Calculated properties

reaction Ru(Me-amd)2(CO)2* → Ru(CH3NC(CH3)NCH2)(Me-amd)(CO)2* + H* on Al-terminated RuAl(100) precovered with 1.9 Me-amd per nm², 1.61 nm² cell, Me-amd: N,N'-dimethylacetamidinate; harmonic transition-state theory on optB88-vdW//rev-vdW-DF2 (remark: the same calculation in rev-vdW-DF2 missed its lab check on clean surfaces' barriers; any barrier to entering the layer is left out; may be too fast, as any rise to the separated fragments isn't counted); base-10 logarithm of the reaction probability per incident gas molecule at 300 °C, if not blocked by the layer: -0.2
ZrO2(-111) (monoclinic, clean surface), Si atom (bonded to 3 Cl and Si, and to O of the surface) of intact adsorbed Si2Cl6, adsorbate coverage of 0.75 per nm²; r²SCAN+rVV10 (remark: at best metastable, as a reacted form is lower); d_min(Si–Cl): 2.16 Å; maximum Si–Cl bond length: 2.21 Å; Si–Si bond length: 2.36 Å; bond length between adsorbate Si and surface O: 1.68 Å; height relative to the topmost heavy atom of the surface before adsorption: 1.7 Å
alpha-cristobalite SiO2 (101) surface carrying 4.9 × 10¹⁴ single silanols/cm², band of the O-H stretch of hydrogen-bonded OH bonded to Mo (one mode per cell) at the reacting site after the step O-MoCl3(OH)* + H2O → O-MoCl2(OH)2* + HCl (earlier: MoCl5 binds at O-H and loses Cl as HCl, then H2O replaces the grafted group's Cl with OH, releasing HCl), in-plane cell area of 1.6 nm²; r²SCAN+rVV10 (remark: such values missed their lab check in r2SCAN+rVV10; the product may have lower forms); harmonic vibrational wavenumber ν̃: 3157 cm⁻¹; harmonic vibrational frequency upon H-to-D isotopic substitution: 2301 cm⁻¹
H in-diffusion at Si/Ti-terminated TiSi(210), axes b < c < a, the most weakly bound atom of an adsorbed layer of 10.3 H atoms/nm² (10 per cell), with the others left on the surface, from its most stable site on the surface to that up to 2.15 Å deep, no tunneling; rev-vdW-DF2 + harmonic transition-state theory (remark: not checked against measurements; the saddle leads to a state with another adatom moved); decadic logarithm of the 200 °C rate coefficient in s⁻¹: 6.3; decadic logarithm of the 300 °C rate coefficient in s⁻¹: 7.5; decadic logarithm of the 400 °C rate coefficient in s⁻¹: 8.3
germanium and cerium co-doped tetragonal-phase ZrO2 (P42/nmc), at 3.12% and 3.12% of cation sites, respectively, fully relaxed, single Zr30GeCeO64 SQS; HSE06 hybrid DFT (remark: not checked against measurements); shortest cell edge in the pseudocubic setting: 5.080 Å; length of the middle pseudocubic axis: 5.083 Å; largest pseudocubic lattice parameter: 5.206 Å
wurtzite Al0.75Sc0.25N with Zr on 6.25% of the cation sites and compensating vacancies on 2.08% of the cation sites, (0001) film at -1% biaxial strain, one quasi-random Al32Sc12Zr3N48 cell, uniform polarization reversal through the layered hexagonal structure; DFT (PBEsol) (remark: the same calculation in r2SCAN+rVV10 missed its lab check; real films switch at far lower fields); ideal coercive field from the steepest point of the switching energy profile, forward: 20.7 MV/cm; intrinsic coercive field from the maximum slope of the switching path, backward: 20.4 MV/cm
atomically adsorbed nitrogen on the Si termination of tetragonal WSi2(112) after preadsorption of 14.5 Si atoms per nm², in-plane cell area 1.24 nm²; rev-vdW-DF2 (remark: the search may have missed a lower arrangement of the layer); shortest N–Si bond length between adsorbate and surface: 1.75 Å
otherwise clean Si0.75Ge0.25(001)-2×1, band of the bend of SiH bonded to three Si (2 modes per cell) at the reacting site before the step Cl* + H* → HCl(g) (at neighbouring atoms of two dimers in one row (Si-Cl and Si-H)), in-plane cell area of 2.4 nm²; DFT (PBEsol); intensity-weighted harmonic frequency ΣI_iω_i/ΣI_i: 577 cm⁻¹
reconstructed F-terminated amorphous Al2O3, one impact of a neutral 50 eV Ar atom, incident at 90° to the surface plane, undeflected path 0.41 Å from Al and 1.94 Å from O, respectively 1.6 and 0.8 Å beneath the highest host atom, depth positive below that atom, target temperature 0 K; r²SCAN molecular dynamics (remark: one trajectory, not a mean; a learned potential made the glass); projectile depth after 32.6 fs: 0.84 Å; projectile depth after 50.4 fs: 1.01 Å; projectile depth after 151 fs: 0.74 Å; projectile depth after 210 fs: -0.89 Å; projectile depth after 261.6 fs: -2.48 Å; projectile depth after 314.4 fs: -4.10 Å
MgZn3Se4 (space group P-43m), Y on Zn's site, an ordered alloy, with the pure elements as reservoirs; rev-vdW-DF2 with HSE06 band edges (remark: not checked against measurements); E_form (EF at midgap): -1.77 eV; equilibrium charge state for a mid-gap Fermi level: 1 e
o-hafnium oxide (space group Pca21, #29), O vacancy adjacent to Y incorporated on the Hf sublattice (V_O–Y_Hf), charge 0, spin 1/2, on the O site with 3 Hf at a mean 2.10 Å, about C1 symmetry, nucleus: O with 4 Hf at 2.09 to 2.33 Å, 2.2 Å from the atom with the most spin; r²SCAN on HSE06 geometries (remark: the electron may be partly the host's own); Voronoi atomic spin population ρ: 0.074 electrons
individual Hf atom on the (0001) surface of Ti; DFT (PBEsol) (remark: the same calculation in r2SCAN+rVV10 missed its lab check on barriers; the program warned about an electronic state); activation energy for adatom hopping along the easiest direction: 0.028 eV